Simulation summary

formula  symmetry  system  theory  remark  result
C16H10CdN4O2  P-1  -  HSE06+D3(BJ)  -  cell volume per atom 10.1 Å³ per atom
AlGaS2Se  Cmc21  -  vdW-DF-cx  -  orientationally averaged effective hole mass (harmonic average) 0.885 m₀
cubic Mg$_6$GeO$_8$  Fm$\bar{3}$m  (001) in-plane biaxial strain of -0.8%  MACE-MPA-0 (machine-learned potential)  -  cell volume per atom 10.1 Å³ per atom
Ag2RuBr6  R-3  -  optPBE-vdW  -  cell volume per atom 27.7 Å³ per atom
tetragonal Hf$_4$CrCN$_4$  I4mm  -  DFT (PBEsol)  -  DOS within ~0.2 eV of E$_F$ 0.294 states/eV per atom; electron spin polarization in an energy window around E$_F$ 7.38 %; largest local magnetic moment (spin contribution) 2.673 Bohr magnetons
cubic Cu$_3$IrIn$_8$  Pm$\bar{3}$m  at a pressure of 1.5 GPa  r2SCAN meta-GGA  -  cell volume per atom 20.6 Å³ per atom
trigonal Pt$_3$ZrTeSe$_7$  P3m1  -  GFN1-xTB (tight binding)  -  DOS within ~0.4 eV of E$_F$ 0.545 states/eV per atom
tetragonal ZrCoNi$_6$  P4/mmm  -  DFT (PBEsol)  -  net magnetization 0.44 μ_B/atom
hexagonal NaFeH$_3$  P6$_3$/mmc  AFM ↑↓↑↓  r2SCAN meta-GGA  doubtful: the result may have an error that comes from the set-up or the analysis  largest local magnetic moment (spin contribution) 0.018 Bohr magnetons
tetragonal Ta$_4$NbC$_5$  I4/m  -  HISS  -  calculated energy gap 0.00 eV
tetragonal LaTaO$_4$  I4$_1$/a  at a pressure of 20 GPa  r2SCAN meta-GGA  -  orientationally averaged effective hole mass (harmonic average) 2.066 m₀
oxammite (C$_2$H$_{10}$N$_2$O$_5$)  -  (100) plane strained biaxially by +2.4%, remaining dimensions unchanged  optB86b-vdW  -  calculated energy gap 3.43 eV
trigonal Co$_4$NiCu  P3m1  -  PET-OMat-S (machine-learned potential)  -  min. optical phonon freq. at Γ (imag. as negative) 67.95 cm⁻¹
In2Si5  R-3m  -  PET-OMAD-S (machine-learned potential)  -  E$_{form}$ 0.33 eV/atom
tetragonal Na$_2$BrI  P4/mmm  -  r2SCAN meta-GGA  -  calculated minimum direct energy gap 4.602 eV
Ti4WNbSi2C8  Pm  -  HSEsol  -  calculated energy gap 0.00 eV
tetragonal BaCaSn$_2$O$_6$  P4/mmm  -  MACE-MPA-0 (machine-learned potential)  without LO-TO splitting  top zone-centre optical mode 746 cm⁻¹
orthorhombic Fe$_2$YO  Imma  uniaxial strain ε = -0.5% along [010]  PBEsol+DMFT  doubtful: the result may have an error that comes from the set-up or the analysis  largest local d moment surviving at long times in the paramagnet 0.993 Bohr magnetons; highest instantaneous on-site magnetic moment of the d electrons 1.966 Bohr magnetons; effective mass enhancement 2.513
LiFeBr2I2  C2  -  HISS  doubtful  orientationally averaged effective hole mass (harmonic average) 2.590 m₀
Ruddlesden–Popper Sr3V2O7  I4/mmm  at 4.5 GPa  WC  -  DOS within ~0.4 eV of E$_F$ 0.308 states/eV per atom; electron spin polarization in an energy window around E$_F$ 3.38 %; largest local magnetic moment (spin contribution) 0.086 Bohr magnetons
rhombohedral NiGe$_3$S$_2$Te$_2$  R$\bar{3}$m  same cell size and shape as SnGe$_3$S$_2$Te$_2$  DFT (PBEsol)  -  net magnetization 0.20 μ_B/atom
ScAgCu2F8  I-4  +3.6% biaxial strain in the (001) plane  HSE06 hybrid DFT  -  out-of-plane strain normal to (001) -5.249 %
trigonal NbCo$_2$NiSi$_5$  P3m1  -  MACE-MPA-0 (machine-learned potential)  -  bulk modulus K 175 GPa
monoclinic Sc$_4$P$_2$Se$_3$  C2/m  -  HSE06 hybrid DFT  -  calculated density 3.894 g cm⁻³; mean distance to the closest neighbouring atom 2.576 Å; unit cell dimension a 12.80 Å; length of lattice vector b 3.870 Å; lattice parameter c 9.671 Å; angle between the a and c axes of the conventional cell 121.6 deg